{"compound": "CaGa4 intermetallic", "space_group": "I4/mmm, tetragonal", "method": "DFT (LDA)", "DOS near EF (about ±0.4 eV) [states/eV per atom]": 0.259}
{"compound": "RbCuF3", "space_group": "I4/mcm", "system": "(100) surface, 5.9 Å film", "method": "DFT-HSE06", "remark": "doubtful: it includes the strain energy of another functional's geometry", "surface energy [J m-2]": 0.2}
{"compound": "vanadium zinc aluminum carbide V4ZnAlC2", "space_group": "P-6m2, hexagonal", "system": "(11-20) surface, 7.2 Å film", "method": "BEEF-vdW", "DOS near EF (about ±0.2 eV) [states/eV per atom]": 0.856}
{"compound": "Sr2Au4InSn3 intermetallic", "space_group": "P-4m2, tetragonal", "system": "magnesium substitutional on indium (Mg_In), 1 in 4", "method": "DFT-r2SCAN", "lattice constant a [Å]": 4.678, "c lattice constant [Å]": 11.35, "mean dopant–neighbour distance over the 4 closest atoms [Å]": 2.765, "relative change in volume per atom [%]": -0.517}
{"compound": "CaRhSn2 intermetallic", "space_group": "Cmcm, orthorhombic", "system": "(001) surface, 3.7 Å film", "method": "r²SCAN+SOC", "electron work function [eV]": 4.3}
{"compound": "SrAgBi intermetallic", "space_group": "F-43m, cubic", "system": "(110) surface, 7.5 Å film", "method": "DFT-HSE06", "remark": "doubtful: it includes the strain energy of another functional's geometry", "surface energy [J m-2]": 0.5}
{"compound": "Mg2VIn3S8", "space_group": "R-3m", "system": "neutral S vacancy (next to 2 In, 1 Mg and 1 V), 28-atom cell", "method": "DFT-HSE06", "DOS near EF (about ±0.4 eV) [states/eV per atom]": 0.016, "total magnetic moment per cell [μB]": 6, "highest spin moment of any atom [μB]": 2.545}
{"compound": "magnesium chromium telluride MgCr2Te4", "space_group": "I4_1/amd, tetragonal", "system": "titanium substitutional on chromium (Ti_Cr), 1 in 8", "method": "DFT-r2SCAN", "total magnetic moment per cell [μB]": 22, "highest spin moment of any atom [μB]": 3.296}